NH2N(a) → NHN(a) + H(a) on the Ru(0001) facet was studied in RPBE//rev-vdW-DF2 (remark: not checked against measurements), where its reaction energy for separately adsorbed reactants and products equals 0.00 eV. Within r²SCAN-D4//ωB97X-D3(BJ), dissociative electron attachment to gas-phase WCl5(C2H4) yielding WCl4(C2H4)⁻ + Cl (remark: not checked against measurements) is found to have a thermodynamic threshold (T = 0 K) of -0.49 eV. SiF3N(CH3)2 adspecies on the Si-terminated (011) surface of IrSi (cell axes b < a < c) was studied in RPBE//rev-vdW-DF2 (remark: the same calculation in rev-vdW-DF2 missed its lab check), where its adsorption energy E_ads (negative = bound) equals 0.13 eV and its ΔE_form against gas-phase CH4, NH3, SiH4, HF and H2 equals -1.51 eV. Within rev-vdW-DF2//r²SCAN+rVV10, the reaction GeCl4 → GeCl3* + Cl* on amorphous Al2O3 film surface with an areal OH density of 7.2/nm² (1.11 nm² cell) (remark: r2SCAN+rVV10 missed its lab check on barriers; a lower path may exist; includes a surface proton's move; one patch of a glass that a learned potential made; the saddle may be that of another motion; the slab has a lower form) is found to have a ΔE‡ (from the adsorbed state) of 0.82 eV.